Simulation summary

r2SCAN+D3(BJ) gives ReMo2S3Se2Te (space group Cm) a mass per unit volume of 6.997 g cm⁻³, a ⟨d<sub>NN</sub>⟩ of 2.448 Å, an a of 16.90 Å, a b-axis length of 3.305 Å, a c lattice constant of 6.727 Å and an interaxial angle β in the conventional cell of 106.3 deg.